Experiment gives undoped ZnTa2O6 (Pbcn) a band gap of 4.36 eV. HISS predicts that the Cd_Ta defect in trirutile zinc tantalate (on 1 of 8 sublattice sites) (remark: doubtful: the cell isn't fully relaxed) has a computed maximum gap around the Fermi energy of 3.178 eV, a computed energy gap between occupied and unoccupied states of 0.000 eV, a net spin magnetisation per cell of 3 μ_B and a largest local magnetic moment (spin contribution) of 0.750 μ_B.
HSE06+D3(BJ) predicts that ScSbSe2Te in P1 has a computed maximum gap around the Fermi energy of 1.076 eV and a computed energy gap between occupied and unoccupied states of 1.076 eV.